Computed values

* Sc6Se3Te2S4, freestanding sheet: HSE03 (remark: doubtful) conduction band minimum below the vacuum level 4.65 eV
* SnGeN2 [#46], (010) surface, 11.5 Å thick film: SCAN conduction band minimum below the vacuum level 3.86 eV
* ZnSn3O4, freestanding sheet: HSE06@PBE (remark: doubtful) conduction band minimum below the vacuum level 2.14 eV
* trirutile zinc antimonate, (001) surface, 4.7 Å thick film: PBE+D3(BJ) conduction band minimum below the vacuum level 5.86 eV
* germanium [#96], (001) surface, 3.6-Å-thick slab passivated with hydrogen: PBE conduction band minimum below the vacuum level 3.06 eV
* MoSe2, sheet: PBEsol conduction band minimum below the vacuum level 3.76 eV
* r-boron nitride [#160], freestanding sheet, 2 layers thick: r2SCAN (remark: doubtful) conduction band minimum below the vacuum level 1.06 eV [observed: BN (cubic, F-43m): electron affinity -0.3 eV]
* Al5P2As3 [#119], (100) surface, 7.9 Å thick film: r2SCAN+rVV10 conduction band minimum below the vacuum level 4.33 eV
* ScZnAlO4 [R3m], (11-20) surface, 8.0 Å film: PBEsol conduction band minimum below the vacuum level 2.82 eV
* orthorhombic tridymite (silica) [#20], (110) surface, 4.4 Å thick film: PBEsol conduction band minimum below the vacuum level 2.82 eV [observed: SiO2 (phase not stated): electron affinity 0.9 eV]
* Pb2TeS [#166], (11-20) surface, 4.4 Å thick film: PBEsol conduction band minimum below the vacuum level 3.37 eV
* SnGeS2Se2 [C2/m], sheet, 1 layer: rev-vdW-DF2 conduction band minimum below the vacuum level 5.83 eV
* GeSiO4 [#14], (001) surface, 7.0 Å thick film: PBEsol conduction band minimum below the vacuum level 4.26 eV
* GaInNAs [#160], (11-20) surface, 5.4 Å thick film: LDA conduction band minimum below the vacuum level 4.68 eV
* BiYTe3 [#160], freestanding sheet, 1-layer slab: HSE06@PBE (remark: doubtful) conduction band minimum below the vacuum level 4.52 eV
* Hf3S4Se2 [#8], freestanding sheet, 2 layers thick: vdW-DF-cx (remark: doubtful) conduction band minimum below the vacuum level 5.26 eV